{"formula": "ordered PtIn0.2Al0.8", "sg": "P4/mmm, tetragonal", "xc": "DFT (PBEsol)", "density of states within about 0.2 eV of the Fermi energy [states/eV per atom]": 0.301}
{"formula": "Al3Ir2Mg3Rh", "sg": "P-62m, hexagonal", "xc": "hybrid DFT (HSE06)", "density of states within about 0.2 eV of the Fermi energy [states/eV per atom]": 0.302}
{"formula": "AuPd2V", "sg": "P4/mmm, tetragonal", "xc": "DFT (r2SCAN)", "density of states within about 0.2 eV of the Fermi energy [states/eV per atom]": 0.833, "Fermi-surface average of vF [10⁵ m/s]": 4.317, "ħω_p (directional average) [eV]": 6.045, "Drude plasma frequency for light polarized in the basal plane [eV]": 6.535, "ħω_p,c [eV]": 4.918, "bulk resistivity × MFP, directional mean [10⁻¹⁶ Ω m²]": 7.386}
{"formula": "PdNi2Ge4", "sg": "R-3m", "case": "+4.5% biaxial strain in the (0001) plane, other dimensions held", "xc": "GAM", "density of states within about 0.2 eV of the Fermi energy [states/eV per atom]": 0.420, "elastic strain energy [meV/atom]": 38.35, "average in-plane stress (σxx + σyy)/2 (tensile > 0) [GPa]": 7.735}